Calculated properties

TiAlYO5 (Pbam, orthorhombic), hole transport
functional: HSE06 + spin-orbit coupling
remark: The holes are so heavy that they may hop rather than move in bands, which the calculation assumes
Seebeck coefficient at 600 K (doping 1e+18 per cm³): 825 μV/K
Seebeck coefficient at 600 K (doping 1e+19 per cm³): 627 μV/K
Seebeck coefficient at 600 K (doping 1e+20 per cm³): 428 μV/K
Seebeck coefficient at 600 K (doping 1e+21 per cm³): 231 μV/K

Ca3B2S6 (C2/c, monoclinic), free carriers (electrons)
functional: r2SCAN + spin-orbit coupling
Seebeck coefficient at 600 K (doping 1e+18 per cm³): -717 μV/K
Seebeck coefficient at 600 K (doping 1e+19 per cm³): -519 μV/K
Seebeck coefficient at 600 K (doping 1e+20 per cm³): -322 μV/K
Seebeck coefficient at 600 K (doping 1e+21 per cm³): -134 μV/K

In2MgCu2S5 (Cm, monoclinic), free carriers (electrons)
functional: r2SCAN + spin-orbit coupling
remark: The undoped crystal's own electrons and holes change the coefficient by 10 μV/K or more up to 10¹⁸ per cm³ at 600 K and up to 10¹⁹ at 900 K, and the second set's often at heavier doping and lower temperature too. Those values hang on the gap, and on giving electrons and holes the same relaxation time. r2SCAN usually makes a gap too narrow. HSE06 gives these bands a gap of 1.26 eV
Seebeck coefficient at 600 K (doping 1e+18 per cm³): -295 μV/K
Seebeck coefficient at 600 K (doping 1e+19 per cm³): -167 μV/K
Seebeck coefficient at 600 K (doping 1e+20 per cm³): -58 μV/K

SrSF (Cmce, orthorhombic), hole transport
functional: r2SCAN + spin-orbit coupling
Seebeck coefficient at 600 K (doping 1e+18 per cm³): 614 μV/K
Seebeck coefficient at 600 K (doping 1e+19 per cm³): 416 μV/K
Seebeck coefficient at 600 K (doping 1e+20 per cm³): 219 μV/K
Seebeck coefficient at 600 K (doping 1e+21 per cm³): 48 μV/K